First-principles data

| Crystal | System | Functional | Remark | Transition level above valence band of amorphous In2O3 (+3/+1) [eV] |
|---|---|---|---|---|
| Hf_In near the a-HfO₂/a-In₂O₃ interface | in the amorphous In₂O₃, 3.0 Å away from interface 1 | DFT-r2SCAN | one site in one model; the glass itself may hold the carrier; includes a wider rearrangement of the stack; the same calculation in HSE06 missed its lab check | 0.21 |